DFT results

Task: estimate the HSE06 result for Pb substituting for Fe in KFeO2 (space group I-42d) (1 in 8).
Answer: lattice parameter along the a axis 5.647 angstrom, c-axis lattice parameter 8.348 angstrom, ⟨dNN⟩ (dopant site, 4-fold coordination) 2.186 angstrom and relative change in volume per atom 4.469 %